First-principles data

DD-RSH-CAM gives Sn on Al's site in zinc-blende AlAs (space group F-43m) a Sn–As nearest-neighbour bond length for charge +1 of 2.58 Å, a distance of the Sn atom from the lattice site, charge +1 of 0.04 Å, a Sn–As nearest-neighbour bond length for charge -1 of 2.63 Å and a distance of the Sn atom from the lattice site, charge -1 of 1.14 Å.